First-principles data

At the Stillinger-Weber (force field) level, ordered HgSe0.4Te0.6 [R3m] shows a mean atomic volume of 31.4 Å³ per atom.

According to r2SCAN, Ag4WO4 [I4/mmm] has a mean atomic volume of 14.2 Å³ per atom.